First-principles data

When a vacancy of Mo in free-standing monolayer MoS2 (2H) under 2% biaxial compression is calculated with HSE06, the highest stable charge state is 1 e and the stable charge state, min. is -2 e. We ran r2SCAN with HSE06 band edges on B(O) in hafnon (HfSiO₄) and found that its maximum stable charge state is 5 e and its lowest charge state that is stable is -3 e. When Hᵢ in zinc-blende ZnSe [F4̄3m] is calculated with DD-RSH-CAM (remark: this method missed its lab check), the maximum stable charge state is 1 e and the lowest charge state that is stable is -1 e. When interstitial Co in cubic SrTiO3 [Pm-3m] is calculated with HSE06 (remark: a lower state may be missing; a further charge may be stable; the carriers may be the host's own; a charge may not be stable; this method missed its lab check), the maximum stable charge state is 5 e.